r²SCAN predicts that an In atom (bonded to 6 O; to 7 O without the defect; 3.74 Å from the defect) at an O vacancy with one H 2.3 Å away (charge -1; as H on metal; the missing O was bonded to 1 In and 2 Zn; the metals nearest to the vacant site are Zn at 1.5 Å, Zn at 1.6 Å, In at 1.8 Å, In at 3.0 Å and In at 3.7 Å) in a-In-Zn-O (cation ratio In:Zn = 5:1) (remark: not checked against measurements; a learned potential made the glass; it may ionize in a larger cell; metals trap two of the electrons, and in HSE06 such forms are almost never as stable as charge +1; without the cell's charged background, about 0.2 eV higher per unit of positive charge; with the core hole its sign may differ) has a ΔEB(In 1s, initial state) with respect to the pristine-film In average of -0.12 eV and an initial-state contribution to the In 1s binding energy shift, referenced to the same atom with no defect present of -0.36 eV.

r²SCAN predicts that an In atom (bonded to 6 O; to 7 O without the defect; 2.52 Å from the defect) at an O vacancy (charge +2; the missing O was bonded to 4 In; nearest metals In at 2.2 Å, In at 2.4 Å, In at 2.5 Å, In at 2.7 Å and In at 3.6 Å) in In-Ga-Zn oxide (amorphous, 4:1:1 metal atomic ratio) (remark: not checked against measurements; a learned potential made the glass; without the cell's charged background, about 0.2 eV higher per unit of positive charge; with the core hole its sign may differ) has a ΔEB(In 1s, initial state) with respect to the pristine-film In average of 0.11 eV and an initial-state contribution to the In 1s binding energy shift, referenced to the same atom with no defect present of 0.24 eV.

r²SCAN predicts that an In atom (with a share of the trapped electrons; neighbours O at 2.12, 2.20 and 2.26 Å; nearest metal Ga at 2.88 Å; 1.81 Å from the defect) at an O vacancy (charge 0; the missing O was bonded to 2 In and 2 Ga; nearest metals In at 1.8 Å, Ga at 1.8 Å, In at 2.1 Å, Ga at 2.3 Å and Ga at 3.7 Å) in a-In-Ga-O (cation ratio In:Ga = 2:1) (remark: not checked against measurements; a learned potential made the glass; with the core hole its sign may differ) has a ΔEB(In 1s, initial state) with respect to the pristine-film In average of 0.23 eV and an initial-state contribution to the In 1s binding energy shift, referenced to the same atom with no defect present of 0.67 eV.

r²SCAN gives an In atom (bonded to 5 O; 2.55 Å from the defect) at interstitial H (charge -1; as a hydroxyl; nearest metals Ga at 2.4 Å, Zn at 2.4 Å, In at 2.5 Å, In at 2.8 Å and Ga at 3.3 Å) in amorphous InGaZnO4 (cooled at 3 K/ps) (remark: not checked against measurements; a learned potential made the glass; it may ionize in a larger cell; metals trap two of the electrons, and in HSE06 such forms are almost never as stable as charge +1; includes a lasting rearrangement of the glass; without the cell's charged background, about 0.2 eV higher per unit of positive charge; with the core hole its sign may differ) a ΔEB(In 1s, initial state) with respect to the pristine-film In average of 0.37 eV and an initial-state contribution to the In 1s binding energy shift, referenced to the same atom with no defect present of -0.33 eV.

r²SCAN predicts that an In atom (bonded to 6 O; 3.38 Å from the defect) at an O vacancy holding one H (charge -1; as H on metal; the missing O was bonded to 4 In; nearest metals In at 2.0 Å, In at 2.4 Å, Zn at 2.6 Å, In at 2.8 Å and In at 2.8 Å) in amorphous In-Ga-Zn oxide (In:Ga:Zn = 10:1:1) (remark: not checked against measurements; a learned potential made the glass; it may ionize in a larger cell; metals trap two of the electrons, and in HSE06 such forms are almost never as stable as charge +1; includes a lasting rearrangement of the glass; without the cell's charged background, about 0.2 eV higher per unit of positive charge; with the core hole its sign may differ) has a ΔEB(In 1s, initial state) with respect to the pristine-film In average of -0.24 eV and an initial-state contribution to the In 1s binding energy shift, referenced to the same atom with no defect present of 0.13 eV.

r²SCAN predicts that an In atom (bonded to 6 O; to 5 O without the defect; 3.08 Å from the defect) at interstitial H (charge -1; as a hydroxyl; nearest metals Ga at 2.3 Å, Ga at 2.5 Å, In at 2.5 Å, Ga at 2.9 Å and In at 3.0 Å) in a-In-Ga-O (cation ratio In:Ga = 1:2) (remark: not checked against measurements; a learned potential made the glass; metals trap two of the electrons, and in HSE06 such forms are almost never as stable as charge +1; includes a lasting rearrangement of the glass; without the cell's charged background, about 0.2 eV higher per unit of positive charge; with the core hole its sign may differ) has a ΔEB(In 1s, initial state) with respect to the pristine-film In average of 0.43 eV and an initial-state contribution to the In 1s binding energy shift, referenced to the same atom with no defect present of 0.70 eV.

r²SCAN gives an In atom (bonded to 5 O; 2.85 Å from the defect) at interstitial H (charge -1; as a hydroxyl; nearest metals Zn at 2.6 Å, In at 2.6 Å, In at 2.9 Å, In at 2.9 Å and In at 3.0 Å) in amorphous In-Ga-Zn oxide (In:Ga:Zn = 2:1:2) (remark: not checked against measurements; a learned potential made the glass; it may ionize in a larger cell; metals trap two of the electrons, and in HSE06 such forms are almost never as stable as charge +1; without the cell's charged background, about 0.2 eV higher per unit of positive charge; with the core hole its sign may differ) a ΔEB(In 1s, initial state) with respect to the pristine-film In average of -0.23 eV and an initial-state contribution to the In 1s binding energy shift, referenced to the same atom with no defect present of -0.50 eV.

r²SCAN predicts that an In atom (with a share of the trapped electrons; neighbours O at 2.08, 2.09, 2.13 and 2.33 Å; nearest metal In at 2.89 Å; 1.95 Å from the defect) at an O vacancy with one H 3.3 Å away (charge -1; as H on metal; the missing O was bonded to 3 In and 1 Zn; the metals nearest to the vacant site are In at 1.8 Å, In at 1.9 Å, In at 2.0 Å, In at 3.4 Å and In at 3.5 Å) in a-In-Zn-O (cation ratio In:Zn = 2:1) (remark: not checked against measurements; a learned potential made the glass; metals trap two of the electrons, and in HSE06 such forms are almost never as stable as charge +1; without the cell's charged background, about 0.2 eV higher per unit of positive charge; with the core hole its sign may differ) has a ΔEB(In 1s, initial state) with respect to the pristine-film In average of 0.14 eV and an initial-state contribution to the In 1s binding energy shift, referenced to the same atom with no defect present of 0.43 eV.

r²SCAN predicts that an In atom (bonded to 4 O; 3.88 Å from the defect) at interstitial H (charge +1; as a hydroxyl; nearest metals Ga at 2.5 Å, In at 2.6 Å, In at 2.9 Å, In at 3.0 Å and In at 3.1 Å) in a-In-Ga-O (cation ratio In:Ga = 3:1) (remark: not checked against measurements; a learned potential made the glass; without the cell's charged background, about 0.2 eV higher per unit of positive charge; with the core hole its sign may differ) has a ΔEB(In 1s, initial state) with respect to the pristine-film In average of 0.18 eV and an initial-state contribution to the In 1s binding energy shift, referenced to the same atom with no defect present of -0.02 eV.

r²SCAN predicts that an In atom (bonded to 6 O; 3.44 Å from the defect) at an O vacancy holding two H (charge +2; as one H on metal and a hydroxyl; the missing O was bonded to 1 In, 2 Ga and 1 Zn; nearest metals Ga at 1.7 Å, Zn at 2.0 Å, In at 2.2 Å, Ga at 2.9 Å and In at 3.8 Å) in In-Ga-Zn oxide (amorphous, 2:1:1 metal atomic ratio) (remark: not checked against measurements; a learned potential made the glass; without the cell's charged background, about 0.2 eV higher per unit of positive charge; with the core hole its sign may differ) has a ΔEB(In 1s, initial state) with respect to the pristine-film In average of -0.24 eV and an initial-state contribution to the In 1s binding energy shift, referenced to the same atom with no defect present of -0.12 eV.

r²SCAN gives an In atom (bonded to 6 O; 3.96 Å from the defect) at an O vacancy with one H 3.9 Å away (charge -1; as H on metal; the missing O was bonded to 1 In and 2 Ga; the metals nearest to the vacant site are In at 1.4 Å, Ga at 1.7 Å, Zn at 2.2 Å, Ga at 2.8 Å and Zn at 3.6 Å) in In-Ga-Zn oxide (amorphous, 1:2:1 metal atomic ratio) (remark: not checked against measurements; a learned potential made the glass; metals trap two of the electrons, and in HSE06 such forms are almost never as stable as charge +1; without the cell's charged background, about 0.2 eV higher per unit of positive charge; with the core hole its sign may differ) a ΔEB(In 1s, initial state) with respect to the pristine-film In average of 0.38 eV and an initial-state contribution to the In 1s binding energy shift, referenced to the same atom with no defect present of 0.11 eV.

r²SCAN predicts that an In atom (neighbours O at 2.04, 2.09, 2.17, 2.21 and 2.27 Å; nearest metal Ga at 3.09 Å) in In-Ga-Zn oxide (amorphous, 2:3:1 metal atomic ratio) (defect-free, quenched sample 6) (remark: not checked against measurements; a learned potential made the glass) has a ΔEB(In 1s, initial state) with respect to the pristine-film In average of -0.01 eV.

r²SCAN predicts that an In atom (neighbours O at 2.04, 2.14, 2.15 and 2.23 Å; H at 1.81 Å; nearest metal Zn at 3.10 Å; 1.81 Å from the defect) at an O vacancy holding one H (charge -1; as H on metal; the missing O was bonded to 3 In and 1 Ga; nearest metals In at 2.2 Å, In at 2.6 Å, Ga at 2.7 Å, In at 2.8 Å and In at 3.3 Å) in amorphous In-Ga-Zn oxide (In:Ga:Zn = 5:1:6) (remark: not checked against measurements; a learned potential made the glass; it may ionize in a larger cell; metals trap two of the electrons, and in HSE06 such forms are almost never as stable as charge +1; without the cell's charged background, about 0.2 eV higher per unit of positive charge; with the core hole its sign may differ) has a ΔEB(In 1s, initial state) with respect to the pristine-film In average of -0.08 eV and an initial-state contribution to the In 1s binding energy shift, referenced to the same atom with no defect present of 0.28 eV.

r²SCAN gives an In atom (bonded to 5 O and 1 H; to 5 O without the defect; 1.88 Å from the defect) at an O vacancy holding one H (charge -1; as H on metal; the missing O was bonded to 1 In and 2 Zn; nearest metals Zn at 1.6 Å, Zn at 1.8 Å, In at 1.8 Å, In at 2.8 Å and Zn at 2.8 Å) in In-Ga-Zn oxide (amorphous, 1:1:4 metal atomic ratio) (remark: not checked against measurements; a learned potential made the glass; metals trap two of the electrons, and in HSE06 such forms are almost never as stable as charge +1; without the cell's charged background, about 0.2 eV higher per unit of positive charge; with the core hole its sign may differ) a ΔEB(In 1s, initial state) with respect to the pristine-film In average of 0.10 eV and an initial-state contribution to the In 1s binding energy shift, referenced to the same atom with no defect present of -0.10 eV.

r²SCAN predicts that an In atom (neighbours O at 2.07, 2.12, 2.16, 2.27, 2.27 and 2.30 Å; nearest metal In at 3.09 Å; 2.69 Å from the defect) at interstitial H (charge +1; as a hydroxyl; nearest metals In at 2.4 Å, In at 2.4 Å, In at 2.5 Å, In at 2.7 Å and In at 3.5 Å) in amorphous form of In₂O₃ (remark: not checked against measurements; a learned potential made the glass; the structure isn't a minimum in HSE06; without the cell's charged background, about 0.2 eV higher per unit of positive charge; with the core hole its sign may differ) has a ΔEB(In 1s, initial state) with respect to the pristine-film In average of 0.09 eV and an initial-state contribution to the In 1s binding energy shift, referenced to the same atom with no defect present of 0.31 eV.

r²SCAN predicts that an In atom (neighbours O at 2.08, 2.12, 2.13, 2.33 and 2.38 Å; H at 1.93 Å; nearest metal In at 3.12 Å; 1.93 Å from the defect) at an O vacancy holding one H (charge +1; as H on metal; the missing O was bonded to 3 In and 1 Ga; nearest metals In at 2.1 Å, In at 2.3 Å, In at 2.3 Å, Ga at 2.4 Å and Ga at 3.7 Å) in amorphous In-Ga-Zn oxide (In:Ga:Zn = 3:2:1) (remark: not checked against measurements; a learned potential made the glass; without the cell's charged background, about 0.2 eV higher per unit of positive charge; with the core hole its sign may differ) has a ΔEB(In 1s, initial state) with respect to the pristine-film In average of 0.27 eV and an initial-state contribution to the In 1s binding energy shift, referenced to the same atom with no defect present of 0.33 eV.